When As-site C neighboring a vacant As site in ZB GaAs (charge -1, spin 1/2, about C1 symmetry, nucleus: As with 4 Ga at 2.44 to 2.49 Å, 2.49 Å from the atom with the most spin) is calculated with hybrid DFT (HSE06) (remark: this charge is never the stable one), the arsenic-75 quadrupolar coupling constant CQ is 23.5 MHz, the asymmetry parameter η is 0.70, the atomic spin population (Voronoi partitioning) is 0.057 electrons, the integrated s spin density inside the atomic PAW sphere is 0.005 electrons, the l = 1 component of the spin population in the atom's PAW sphere is 0.022 electrons and the d-orbital spin population in the atom's PAW sphere is 0.002 electrons.